DFT (r2SCAN) predicts that a Zn atom (neighbours O at 1.96, 1.99, 2.00 and 2.01 Å; nearest metal Zn at 2.80 Å; 3.87 Å from the defect) at an O vacancy (charge +1; the missing O was bonded to 4 Zn; nearest metals Zn at 1.5 Å, Zn at 2.0 Å, Zn at 2.0 Å, Zn at 2.9 Å and Zn at 3.5 Å) in amorphous Ga-Zn oxide (Ga:Zn = 1:5) (remark: not checked against measurements; a learned potential made the glass; the isotropic part lacks core polarization; this form is never the stable one in HSE06) has an a$_{iso}$(⁶⁷Zn) of 6.0 MHz, a smallest-magnitude ⁶⁷Zn A-tensor principal component of 5.6 MHz, an intermediate-magnitude principal component of the zinc-67 hyperfine interaction of 6.2 MHz and a largest-magnitude principal component of the zinc-67 hyperfine interaction of 6.3 MHz.
rev-vdW-DF2 predicts that SiMe3Cl adsorbed on bare Rh(111) (coverage 1.01 per nm², reacted: split into SiC2H6 (on Rh), CH3 (on Rh) and Cl (on Rh), 1 Si-C and 1 Si-Cl bonds opened) (remark: the same calculation in r2SCAN+rVV10 missed its lab check; other products may be lower) has a reactive adsorption energy from the gas (negative if exothermic) of -1.65 eV.
hybrid DFT (HSE06) gives Sn on C's site in 3C-SiC (space group F-43m) a lower end of the stable charge-state range of 0.00 e.
ωB97M-V with measured sublimation enthalpies gives the reaction MoOCl4(g) + 3 H2(g) → Mo(s) + 4 HCl(g) + H2O(g) (remark: this method missed its lab check) a heat of reaction at 298 K (ΔH) of -1.28 eV.
hybrid DFT (HSE06) gives phosphorus in an interstitial position in CuAu-I ordered In$_{0.5}$Ga$_{0.5}$As (space group P$\bar{4}$m2) (an ordered alloy, in the lowest form on its migration path) (remark: a rival form or path lies close; not checked against measurements) a lowest diagonal component of the elastic dipole tensor in its principal axes, for charge state +1 and a Fermi level at the valence band edge (positive if it swells the crystal) of 4.2 eV, an elastic dipole P$_{mid}$ (intermediate eigenvalue, positive for outward expansion of the crystal), charge +1, E$_{F}$ = VBM of 8.9 eV and a maximum eigenvalue of the elastic dipole tensor P$_{ij}$ for q = +1 and E$_{F}$ = E$_{VBM}$ (positive = expansive) of 18.7 eV.
harmonic transition-state theory on RPBE//rev-vdW-DF2 predicts that the reaction H2* → 2 H* on Ru(0001) precovered with 1.3 chd per nm² (1.59 nm² cell, chd: 1,3-cyclohexadiene) (remark: the search may have missed a lower arrangement of the layer) has a base-10 logarithm of the forward reaction rate constant in s⁻¹ at 200 °C of 12.1, a base-10 logarithm of the forward reaction rate constant in s⁻¹ at 300 °C of 12.3, a base-10 logarithm of the forward reaction rate constant in s⁻¹ at 400 °C of 12.4, a log10 of the site-normalized backward rate constant in s⁻¹ at unit coverages, 300 °C of 7.4 and a log10 of the reactive sticking probability at 300 °C, assuming no blocking by the layer of -0.2.
harmonic transition-state theory on optB88-vdW//rev-vdW-DF2 predicts that the reaction Mo(PF3)6* → Mo(PF3)5* + PF3* on Si-terminated tetragonal MoSi2(112) precovered with 15.7 Si per nm² (1.65 nm² cell) (remark: the same calculation in rev-vdW-DF2 missed its lab check on clean surfaces' barriers; the surface itself rearranges; the layer rearranges into a lower form than its reference; the search may have missed a lower arrangement of the layer; the layer is metastable) has a base-10 logarithm of the forward reaction rate constant in s⁻¹ at 200 °C of 4.0, a base-10 logarithm of the forward reaction rate constant in s⁻¹ at 300 °C of 5.6, a base-10 logarithm of the forward reaction rate constant in s⁻¹ at 400 °C of 6.8, a log10 of the site-normalized backward rate constant in s⁻¹ at unit coverages, 300 °C of -1.7 and a log10 of the reactive sticking probability at 300 °C of -0.3.
B2GP-PLYP-D3(BJ)//ωB97X-D3(BJ) predicts that the gas-phase dissociative ionization e⁻ + WOI → WO + I⁺ + 2 e⁻ (remark: not checked against measurements; includes a large, rough spin-orbit shift; a ground state's spin is unsure) has an E$_{th}$ (thermochemical, 0 K) of 13.45 eV.
PBEsol on r2SCAN geometries predicts that titanium-site copper in titanium diboride (space group P6/mmm) (rich limits set by the pure elements or spontaneous vacancies, ignoring other compounds) (remark: not checked against measurements; may not be converged with the cell's size) has a solution energy of Cu under Ti-rich conditions, relative to bulk Cu of 5.20 eV and a solution energy of Cu under B-rich conditions, relative to bulk Cu of 1.82 eV.
hybrid DFT (HSE06) gives fluorine in an interstitial position in indium gallium zinc oxide (space group P2/m) (Ga and Zn ordered in rows, charge 0, spin 1/2, about Cs symmetry, nucleus: In with 6 O at 2.16 to 2.25 Å, 5.15 Å from the atom with the most spin) (remark: the isotropic part lacks core polarization) a Fermi contact hyperfine parameter a of ¹¹⁵In of -7.87 MHz and a b(¹¹⁵In) (A∥ = a + 2b) of 0.09 MHz.
r2SCAN+rVV10//rev-vdW-DF2 predicts that the reaction TiCpCl2* → TiCpCl* + Cl* on N/Ti-terminated TiN(100) (remark: the same calculation in rev-vdW-DF2 missed its lab check) has an E$_{TS}$ − E$_{IS}$, with the adsorbed reactant as initial state of 0.68 eV.
DFT (r2SCAN) gives an O atom (bonded to 1 In and 2 Ga; 2.67 Å from the defect) at an O vacancy holding one H (charge -1; as H on metal; the missing O was bonded to 2 In and 2 Ga; nearest metals In at 2.0 Å, In at 2.3 Å, Ga at 2.3 Å, Ga at 2.3 Å and In at 2.9 Å) in amorphous 3:2:1 indium-gallium-zinc oxide (remark: such values missed their lab check; a learned potential made the glass; it may ionize in a larger cell; metals trap two of the electrons, and in HSE06 such forms are almost never as stable as charge +1; the sign means little, as η is near 1) a C_Q(¹⁷O) of -5.01 MHz and an electric-field-gradient (EFG) asymmetry η of 0.98.
optB88-vdW//rev-vdW-DF2 gives CH$_{3}$NC(CH$_{3}$)NC* dissociation into CH$_{3}$CNCH$_{3}$* and CN* on the Al/Rh-terminated RhAl(110) surface (remark: not checked against measurements) a reaction energy at infinite separation of the adsorbed species of -0.05 eV.
hybrid DFT (HSE06) predicts that an adjacent top–bottom S vacancy pair in free-standing monolayer 1T-SnS$_{2}$ (remark: such values missed their lab check) has a (2+/1+) double donor level above the valence band of 0.67 eV, a (2+/1+) double donor level below the conduction band of 1.85 eV, a defect level ε(+2/+1) with respect to the vacuum level of -6.77 eV, a (1+/0) donor level above the valence band of 1.22 eV, a (1+/0) donor level below the conduction band of 1.30 eV and a defect level ε(+1/0) with respect to the vacuum level of -6.22 eV.
RPBE gives Cl substituting for Ni at the coincidence interface of Pnma NiSi(010) with Ta-terminated WC-type TaN(0001) (one solute atom per 1.42 nm², matched at 5:19 surface cells, rotated by 7.4°, TaN strained by 3.5% and -3%) (remark: the same calculation in r2SCAN missed its lab check; an idealized interface, with no sites tried inside the TaN; the conductor would break within itself first) a Δ(2γ_int) per solute atom in the Rice-Wang model, solute on the TaN fracture surface (negative = embrittling) of -4.24 eV.
r2SCAN+rVV10 on rev-vdW-DF2 geometries predicts that an ordered monolayer of the silanetriol C12H28O3Si (O-H* + R-Si(OH)3 → O-Si(OH)2R* + H2O, R = dodecyl) on α-cristobalite SiO$_{2}$(101) with 4.9 Q³ silanols per nm² (2.45 molecules per nm², 1 per cell) (remark: this kind of calculation missed its lab check; such changes were mostly too negative; the silanes aren't cross-linked) has a surface-dipole contribution to the work function change on coating (vacuum-level step, no band bending) of 0.24 eV.
HISS gives interstitial O in amorphous In-Zn-O with an In/Zn atomic ratio of 2/1 (at a site where it rests at charge 0 as a peroxide ion, with O bonded to Zn at 2.03 Å, In at 2.18 Å, Zn at 2.44 Å, and O bonded to Zn at 2.09 Å, In at 2.28 Å, In at 2.56 Å) (remark: a learned potential made the glass; not checked against measurements, and a related check on crystals missed; a single hole may be bound too weakly; one site in one model) an effective electron–electron correlation energy U of -0.94 eV.
ωB97M-V/SMD//B3LYP-D4 predicts that Si-Si bond oxidation by peracetic acid in water (Si cluster model Si(OH)$_{3}$-SiH$_{3}$) (3 further explicit waters, etchant at 1 mol/L, multistep oxidation) (remark: this method missed its lab check) has an electronic energy of the reactant complex relative to the isolated reactants of -44.8 kJ/mol, a TS1 electronic energy relative to the free reactants (Si-O bond forms) of 17.6 kJ/mol, a relative electronic energy of the adduct intermediate (separated reactants set to zero) of -8.0 kJ/mol, an electronic energy of the second transition state relative to the separated reactants (Si-O forms, Si-Si breaks and O-O breaks) of 7.0 kJ/mol and an electronic energy of the post-reactive complex measured from the reactants at infinite separation of -605.9 kJ/mol.
hybrid DFT (HSE06) predicts that an adsorbed molybdenum atom on freestanding single-layer MoS$_{2}$ (2H phase) under a biaxial tensile strain of 2% (remark: the same atoms are lower as another defect; such sites, shapes and spins missed their lab check) has a total spin magnetization for charge state +1 of 5 Bohr magnetons and a total spin magnetization for charge state -1 of 1 Bohr magnetons.
DD-RSH-CAM predicts that Sc on Zr's site in ZrO2 (space group P42/nmc) (remark: this method missed its lab check) has a most positive stable charge state of 1 e and a lower end of the stable charge-state range of -1 e.
transition-state theory on r2SCAN-D4//PBE0-D3(BJ) gives the gas-phase reaction AlH2(NiPr2) → AlH3 + iPrN=CMe2 (remark: not checked against measurements; the saddle lies below the separated products) a common logarithm of the unimolecular rate coefficient in the high-pressure limit (s⁻¹), 200 °C of 1.1, a common logarithm of the unimolecular rate coefficient in the high-pressure limit (s⁻¹), 300 °C of 3.2 and a common logarithm of the unimolecular rate coefficient in the high-pressure limit (s⁻¹), 400 °C of 4.7.
scalar-relativistic r2SCAN predicts that a neutral Li atom interacting with a neutral Hg atom in vacuum (lowest electronic state found, relative to the separate atoms) (remark: not checked against measurements) has an E$_{int}$ at R = 1.5 Å of 6.031 eV, an E$_{int}$ at R = 1.6 Å of 4.262 eV, an E$_{int}$ at R = 1.8 Å of 2.114 eV, an E$_{int}$ at R = 2 Å of 0.903 eV, an E$_{int}$ at R = 2.2 Å of 0.276 eV and an E$_{int}$ at R = 2.4 Å of -0.032 eV.
transition-state theory on rev-vdW-DF2//r2SCAN+rVV10 gives the reaction Hacac → acac* + H* (by O-H scission, opening one of the surface's Si-N bonds; Hacac = acetylacetone (enol)) on beta-Si$_{3}$N$_{4}$ (0001) with 6.0 OH and 6.0 NH groups per nm² (1.50 nm² cell, gas at 10 Pa) (remark: this method missed its lab check on sticking probabilities; the slab has a lower form; with estimated vibrations) a decadic logarithm of the rate coefficient in s⁻¹ for reaction out of the adsorbed state at 250 °C of -7.5.
ωB97X-D3(BJ) predicts that gaseous MoOCl(NEt2) (name: chloro(diethylamido)oxomolybdenum) (remark: a ground state's spin is unsure) has a Mo partial atomic charge (Hirshfeld) of 0.67 e, an O partial atomic charge (Hirshfeld) of -0.35 e, a Cl partial atomic charge (Hirshfeld) of -0.28 e, a q$_{Hirshfeld}$(NEt2) of -0.03 e, a Hirshfeld N$_{α}$ − N$_{β}$ for the Mo atom of 1.77 and a Hirshfeld N$_{α}$ − N$_{β}$ for the O atom of -0.01.